First-principles data

Q: What does r2SCAN give for C40 TaSi2?
A: The net magnetization is 0.00 μ_B/atom.

Task: estimate the r2SCAN result for NaBaMn4As4 in Cmmm.
Answer: net magnetization 0.00 μ_B/atom

Q: What does r2SCAN+rVV10 give for Sr3Cu4Ge4 in Immm?
A: The net magnetization is 0.00 μ_B/atom.

Q: What does r2SCAN+rVV10 give for anti-Ruddlesden–Popper Ba4As2O in I4/mmm?
A: The net magnetization is 0.00 μ_B/atom.

Q: What does r2SCAN give for LaCuSi in P63/mmc?
A: The net magnetization is 0.00 μ_B/atom.

Q: What does r2SCAN give for Ta8Rh in R-3?
A: The net magnetization is 0.00 μ_B/atom.

Task: estimate the r2SCAN result for Hf2Nb3Si4 in P21/c.
Answer: net magnetization 0.00 μ_B/atom

Task: estimate the r2SCAN result for Li4ZnSi in P-3m1.
Answer: net magnetization 0.00 μ_B/atom

Task: estimate the r2SCAN result for La2MgSb2 in I4/mmm.
Answer: net magnetization 0.00 μ_B/atom

Q: What does r2SCAN+rVV10 give for HfP in P-6m2?
A: The net magnetization is 0.38 μ_B/atom.

Task: estimate the r2SCAN+U result for TmCu4Al7O16 in P2/m (remark: 4f moments left out).
Answer: net magnetization 0.00 μ_B/atom

Q: What does r2SCAN give for WIr2 in Immm?
A: The net magnetization is 0.00 μ_B/atom.

Q: What does r2SCAN give for Cu2ZrSe2S in C2/m?
A: The net magnetization is 0.00 μ_B/atom.

Q: What does r2SCAN give for Ta2Pt3S8 in Pbam?
A: The net magnetization is 0.00 μ_B/atom.

Q: What does r2SCAN give for HfTaB4 in P6/mmm?
A: The net magnetization is 0.00 μ_B/atom.

Task: estimate the r2SCAN+D4 result for beta-V2O5 in P21/m.
Answer: net magnetization 0.00 μ_B/atom